First-principles data

PET-OMAD-S (machine-learned potential) run on Ge₂SbAuTe₅ in P3m1 finished: volume = 26 Å³/atom
MACE-MPA-0 (machine-learned potential) run on Sc₃Y₂N₅(110) surface in I4/mmm, 7.0 Å film finished: surface energy = 1.1 J/m2
GGA-PBE run on NiCoGeSi in P2₁ finished: formation energy = -0.3 eV/atom
r²SCAN run on ordered Hf₀.₁₂₅Ti₀.₈₇₅Si in Pm, zirconium incorporated on the titanium sublattice (site 7 of 7), 1 in 14 finished: density of states within about 0.4 eV of the Fermi level = 0.361 states/eV per atom